Calculations on pseudobrookite-type iron dititanate with Boltzmann equation in the hybrid HSE06 (remark: without scattering by spins) yield a ratio of maximum to minimum directional lattice thermal conductivity at room temperature from the Boltzmann transport equation with HSE06 of 1.17, a HSE06 Boltzmann-transport lattice thermal conductivity κl along the poorest-conducting direction at room temperature of 6.82 W/(m K) and a HSE06 lattice thermal conductivity κ_lat at room temperature, averaged over x, y and z of 7.25 W/(m K).